First-principles data

[PBEsol] AlNiScN in P4/nmm: average DOS within approximately ±0.2 eV of the Fermi level = 0.442 states/eV per atom
[HSEsol] Nb4Mo, (110) film, about 10 Å thick ({310} on the underlying cubic axes), with Ta for the outermost Nb: average DOS within approximately ±0.2 eV of the Fermi level = 0.757 states/eV per atom
[r2SCAN] CuNiCo in P4/nmm: average DOS within approximately ±0.2 eV of the Fermi level = 0.676 states/eV per atom, near-EF spin polarization = -58.35 %, largest on-site spin moment = 1.956 μB
[r2SCAN] SrRhGa in P4/nmm, (101) surface, 11.2 Å film: average DOS within approximately ±0.2 eV of the Fermi level = 0.752 states/eV per atom
[PBEsol] (101)-oriented Ta4HfSi3 surface in I4/mcm, film thickness 11.3 Å: average DOS within approximately ±0.2 eV of the Fermi level = 0.673 states/eV per atom
[LDA] (010)-oriented Sr2N2Cl surface in C2/c, film thickness 6.1 Å: average DOS within approximately ±0.2 eV of the Fermi level = 0.441 states/eV per atom
[mBEEF] (100)-oriented Pd2NpGe2 surface in I4/mmm, film thickness 8.2 Å (remark: doubtful): average DOS within approximately ±0.2 eV of the Fermi level = 1.221 states/eV per atom
[HSE12s+SOC] (100)-oriented SnNiRhLaSb surface in P4/nmm, film thickness 8.8 Å (remark: doubtful): average DOS within approximately ±0.2 eV of the Fermi level = 0.357 states/eV per atom
[optB86b-vdW] CuIrMg3 in Cmcm: average DOS within approximately ±0.2 eV of the Fermi level = 0.410 states/eV per atom
[PBEsol] PdPtMo in Imm2: average DOS within approximately ±0.2 eV of the Fermi level = 0.655 states/eV per atom, ⟨vF⟩ = 4.739 10⁵ m/s
[TASK] Zn2PdCaGe in Imm2: average DOS within approximately ±0.2 eV of the Fermi level = 0.417 states/eV per atom
[PBEsol] (100)-oriented GaPt2Zr2 surface in C2/c, film thickness 17.7 Å: average DOS within approximately ±0.2 eV of the Fermi level = 0.785 states/eV per atom
[HSE06] (11-20)-oriented NiBa2P surface in R3m, film thickness 8.2 Å: average DOS within approximately ±0.2 eV of the Fermi level = 0.308 states/eV per atom
[r2SCAN] (110)-oriented GaZnMg4 surface in P4/mmm, film thickness 9.2 Å (remark: doubtful): average DOS within approximately ±0.2 eV of the Fermi level = 0.312 states/eV per atom
[LDA] La3Si2C2 in I4/mmm: average DOS within approximately ±0.2 eV of the Fermi level = 0.673 states/eV per atom
[r2SCAN] K2VBr6 in Fm-3m, (111) surface, 17.6 Å film (remark: doubtful: the run may have ended in a false, metastable or unconverged electronic or spin state): average DOS within approximately ±0.2 eV of the Fermi level = 0.535 states/eV per atom, near-EF spin polarization = 99.76 %